Simulation summary

## α-cristobalite SiO2(101) with 4.9 single silanols per nm², O atom (in C3H9O5Si; bonded to 2 O) of the adsorbed product of the step O-SiMe(OMe)2* + O3 → O-Si(OMe)2(OOOMe)* (earlier: SiMe(OMe)3 binds at O-H and loses OMe as MeOH), coverage 0.61 per nm²
HSE06 ΔSCF on r²SCAN+rVV10 geometries results
remark: not checked against measurements; the product may have lower forms; less sure, as electrons probably drifted into a level that the hole pulls down
ΔBE(O 1s) relative to the O atom bonded to 2 O atoms in O₃(g): -6.55 eV

## hydroxylated rutile SnO2(110), with 4.7 terminal OH and 4.7 bridging OH per nm², reaction OH* + N2H4 → NHNH2* + H2O (surface group's replacement), 1.29 nm² cell
HSE06-D3(BJ)//r²SCAN+rVV10 results
remark: not checked against measurements; sensitive to the slab's thickness
adsorption energy of the reactant before it reacts (negative values mean binding): -0.69 eV
energy of the separated products relative to the separated reactants, at the best site found: -0.12 eV
E_rxn with the gaseous product still adsorbed, relative to the separated reactants: -0.26 eV

## layered hexagonal (held flat) GaN with Zn on 8.33% of the cation sites and Ge on 8.33% of the cation sites, stress-free, one quasi-random Ga40Zn4Ge4N48 cell
r2SCAN results
remark: not checked against measurements
lattice constant a: 3.304 Å
unit-cell parameter c: 4.736 Å

## 4H-SiC (#186), phosphorus–magnesium defect pair (P_Si–Mg_Si), 4H polytype, charge 0, spin 1/2, on the quasi-cubic site of Si and the quasi-cubic site of Si, about C1 symmetry, nucleus: P with 4 C at 1.74 to 1.84 Å, part of the defect, 3.79 Å from the atom with the most spin
HSE06 results
remark: the isotropic part lacks core polarization
A_iso(³¹P): -5.28 MHz
dipolar ³¹P hyperfine coupling T (A∥ = A_iso + 2T): 0.49 MHz

## amorphous In-Ga-Zn oxide (In:Ga:Zn = 5:1:6), Zn atom (bonded to 5 O; to 4 O without the defect; 3.97 Å from the defect) at interstitial H (charge -1; as H on metal; nearest metals Zn at 1.7 Å, In at 1.9 Å, Zn at 2.2 Å, Zn at 3.3 Å and Zn at 3.3 Å)
r2SCAN results
remark: such values missed their lab check; a learned potential made the glass; usually not the lowest form at this charge; the sign means little, as η is near 1
⁶⁷Zn quadrupole coupling C_Q (eQV_zz/h): 18.7 MHz
electric field gradient asymmetry parameter: 0.98

## clean Ru(0001), band of the bend of CH bonded to two C, Pt and Ru (the highest in wavenumber of 8 such; one mode per cell) at the reacting site after the step Pt(MeCp)Me3 → C9H15Pt* + H* (Pt(MeCp)Me3 dissociates at a C-H bond of the ring's methyl), 1.0 nm² per periodic cell
PBEsol results
remark: not checked against measurements; the product may have lower forms
IR intensity per cell with the field normal to the surface: 1.5 km/mol

## an O vacancy with added S near the interface of monoclinic HfO2(001) on amorphous SiO2, 0.2 Å into the monoclinic HfO2 from interface 1
HSE06 results
remark: one site in one model
total spin moment in charge state 0: 0.00 Bohr magnetons
length of the shortest bond formed by the S atom, with Si, charge state 0: 2.051 Å
partial charge of the sulfur atom from intrinsic atomic orbitals, charge state 0: -0.46 e

## the transition state of the gas-phase protolysis W(OH)Cl4 + H2O → W(OH)2Cl3 + HCl, doublet path
ωB97X-D3(BJ) results
H-Cl distance (forming bond): 1.42 Å
MBO of the forming H–Cl bond: 0.69

## self-trapped holes (a peroxide at charge +2) in amorphous Ga-Zn oxide (Ga:Zn = 2:1)
HSE06 (relaxed in HSE06) results
remark: a learned potential made the glass; not checked against measurements, and a related check on crystals missed
SD of ε(+2/0) over sites at the valence band top: 0.16 eV
SD of ε(+2/+1) over sites at the valence band top: 0.28 eV
SD of ε(+1/0) over sites at the valence band top: 0.20 eV
standard deviation over sites at the valence band maximum of the transition level ε(+2/0) relative to the VBM: 0.22 eV
standard deviation over sites at the valence band maximum of the transition level ε(+2/+1) relative to the VBM: 0.40 eV
standard deviation over sites at the valence band maximum of the transition level ε(+1/0) relative to the VBM: 0.07 eV

## aqueous-phase hydrolysis of the B–N linkage in the cluster B(OH)₂-NHBH₂ modelling boron nitride, +3 explicit H2O, pure H2O, associative
ωB97M-V/C-PCM//B3LYP-D4 results
remark: this method missed its lab check; the change with temperature is unreliable; a lower path may exist
log10 of the per-bond transition state theory rate in s⁻¹ at 80 °C in pure H2O: -5.5
log10 of the per-bond transition state theory rate in s⁻¹ at 160 °C in pure H2O: -3.6

## amorphous In₂O₃, In atom (bonded to 5 O at 2.09 to 2.22 Å), no defects, quench #6
LAK on r²SCAN geometries results
remark: such values missed their lab check, which had only other elements; a learned potential made the glass
¹¹⁵In NQCC (C_Q): -122 MHz

## periclase (MgO), vacancy–scandium defect pair (V_O–Sc_Mg), charge 0, spin 1/2, about C2v symmetry, nucleus: Mg with 5 O at 2.07 to 2.14 Å, 2.93 Å from the atom with the most spin, mean of 2 alike
PBEsol on HSE06 geometries results
²⁵Mg nuclear quadrupole coupling constant: -3.28 MHz
Voronoi atomic spin population ρ: 0.088 electrons

## gaseous NiBr(NH2), name: amidobromonickel
G0W0@ωB97X-D3(BJ)//ωB97X-D3(BJ) results
remark: not checked against measurements
binding energy of occupied level 13 counted down from the HOMO, degenerate levels counted once: 13.5 eV
binding energy of occupied level 14 counted down from the HOMO, degenerate levels counted once: 14.0 eV
binding energy of occupied level 15 counted down from the HOMO, degenerate levels counted once: 14.8 eV
binding energy of occupied level 16 counted down from the HOMO, degenerate levels counted once: 15.8 eV
binding energy of occupied level 17 counted down from the HOMO, degenerate levels counted once: 16.9 eV
binding energy of occupied level 18 counted down from the HOMO, degenerate levels counted once: 17.1 eV

## 2H-AlN, vacancy–germanium defect pair (V_N–Ge_Al), net magnetization 0 μB (q = -2), 1 μB (q = -3)
r2SCAN results
remark: such values missed their lab check
Franck–Condon shift d_FC in charge state -2, from the geometry of charge state -3: 0.76 eV
Huang-Rhys parameter for charge state -2, from the relaxed geometry of charge state -3: 19
effective phonon frequency ħΩ for charge state -2 in the -2/-3 configuration coordinate diagram: 33 meV
Franck–Condon shift d_FC in charge state -3, from the geometry of charge state -2: 0.85 eV
Huang-Rhys parameter for charge state -3, from the relaxed geometry of charge state -2: 20
effective phonon frequency ħΩ for charge state -3 in the -2/-3 configuration coordinate diagram: 37 meV

## AlSb (F-43m), W on Al's site, charge +1, 2 unpaired electrons
r2SCAN results
smallest eigenvalue of the on-site force-constant matrix of W: 13.4 eV/Å²
middle eigenvalue of the on-site force-constant matrix of W: 13.5 eV/Å²
maximum principal value of the onsite force-constant tensor Φ_ii of the tungsten atom: 13.5 eV/Å²

## sphalerite (ZnS), titanium-for-zinc substitution, net magnetization 1 μB (q = +1), 2 μB (q = 0)
HSE06 results
remark: such barriers missed their lab check, and real ones can be far lower
classical electron trapping barrier from configuration-coordinate potential energy curves, defect charge +1 before capture: 0.92 eV
electron capture barrier from Marcus theory (initial charge state +1): 0.83 eV
classical barrier for hole capture at charge state 0 (configuration-coordinate diagram): 1.57 eV
Marcus-theory energy barrier to hole capture, initial charge 0: 1.47 eV

## Ir Σ5 (001) twist GB (fcc) with Zn, 0.74 nm² per solute atom
r2SCAN results
remark: only its sign was checked against measurements
Rice-Wang embrittlement energy per solute atom, signed negative for embrittlers and positive for cohesion enhancers, solute at its lowest-energy site on either fracture surface: -0.86 eV
Δ(2γ_int), solute at its most stable site on either fracture surface: -0.19 J/m2

## Al₂Cu (#140), freestanding 1.12 nm thick membrane with (101) surface orientation, made, 18 atomic layers thick, terminated on each side by Al 0.34 Å above the next Cu plane before relaxation, ordered top-side F adsorption at 4.3×10¹⁴ atoms/cm², [11̄1̄] transport at 300 K
PBEsol on rescaled r²SCAN geometries results
remark: not checked against measurements; for the clean film: partly reconstructed from the ideal cut
ballistic conductance relative to the clean film along the same crystal direction: 0.845

## O diffusion into the Al/Co-terminated CoAl(110) surface, weakest-bound O_ads of 7 per cell (10.3 atoms nm⁻²), starting in the first 2.15 Å below the surface and ending 2.15–4.3 Å below it, both at minimum-energy sites, coadsorbates staying on the surface
BEEF-vdW on rescaled rev-vdW-DF2 geometries results
remark: not checked against measurements; metastable, as a structure with another adatom moved lies lower; not the effective barrier, as the route passes a lower minimum that would trap the atom
saddle-point energy relative to the initial site, ZPE not included: 1.35 eV

## reaction Ni(Me-amd)2* → Ni(Me-amd)* + Me-amd* on Al/Ni-terminated NiAl(110) precovered with 4.9 CN per nm², 1.64 nm² cell, Me-amd: N,N'-dimethylacetamidinate
harmonic transition-state theory on RPBE//rev-vdW-DF2 results
remark: the saddle has no imaginary mode on a rigid slab; the barrier may be too low, as DFT didn't follow the whole path
log10 k_fwd (s⁻¹) at 200 °C: 6.6
log10 k_fwd (s⁻¹) at 300 °C: 7.7
log10 k_fwd (s⁻¹) at 400 °C: 8.5
log₁₀ of the reaction probability per gas-surface collision at 300 °C, without blocking by the layer: -9.9

## Ge(110):H (1 H per top Ge), etch step (*Ge)(*GeH)GeCl2 → the surface without it + GeCl2(g) (GeCl2 leaving; once the site has reacted with 1 HCl), A_cell = 1.36 nm²
HSE06-D3(BJ)//r²SCAN+rVV10 results
remark: not checked against measurements
reaction energy to the adsorbed final state, before desorption: 0.46 eV

## indium zinc oxide (amorphous, 2 In per 1 Zn), Zn atom (bonded to 4 O; 2.89 Å from the defect) at interstitial H (charge +1; as a hydroxyl; nearest metals In at 2.6 Å, In at 2.6 Å, In at 2.7 Å, Zn at 2.8 Å and Zn at 2.9 Å)
r2SCAN results
remark: not checked against measurements; a learned potential made the glass; without the cell's charged background, about 0.2 eV higher per unit of positive charge; with the core hole its sign may differ
initial-state Zn 1s binding energy relative to the average for zinc in the defect-free film: 0.47 eV
Zn 1s BE shift (initial state only, same atom, defective minus pristine): 0.19 eV

## amorphous Al₂O₃ surface at a coverage of 7.2 F atoms per nm², C atom (bonded to H and 2 C; one of 5 alike) of intact adsorbed aniline, adsorbed at a surface density of 0.90 × 10¹⁴ per cm²
PBEsol ΔSCF on r²SCAN+rVV10 geometries results
remark: not checked against measurements; one small patch, and a learned potential made the glass; the surface is metastable, as it has a lower form; a bond of the surface opens
core-level C 1s binding-energy shift relative to C bonded to H and 2 C in gaseous aniline, a mean over 5 such atoms: 0.92 eV

## H₂O* decomposition to OH* and H* on the (111) face of rhodium carrying 1.9 acetylacetonate groups per square nanometer, 1.57 nm² cell, acac: acetylacetonate
RPBE//rev-vdW-DF2 results
remark: the clean surface's cell may differ in width
transition-state energy relative to that on the clean surface, both referenced to the gas phase: -0.03 eV